First-principles data

transition-state theory on ωB97M-V//r2SCAN+rVV10 run on a-SiO2 (4.1 OH/nm²), reaction [C2H3O2]* + HfCpCl3 → Cl* + [C2H3O2]Hf(C5H5)Cl2 (HfCpCl3 = trichloro(cyclopentadienyl)hafnium) at a full inhibitor layer of acetic acid (bound by AcOH + OH* → C2H3O2* + H2O; 3.4 per nm²), 10 Pa gas pressure, 1.45 nm² cell (remark: not checked against measurements; an unconfirmed saddle; one patch of a glass that a learned potential made; the slab has a lower form; with estimated vibrations) finished: Arrhenius activation energy E_a with the adsorbed state as initial state, T = 250 °C = 1.02 eV, log10 of the first-order rate constant for reaction of the adsorbed species, in s⁻¹, at 250 °C = 3.3, base-10 logarithm of the reverse rate coefficient in s⁻¹ at 250 °C = 4.5, log10 of the probability of reaction per gas-surface collision at 250 °C = -7.1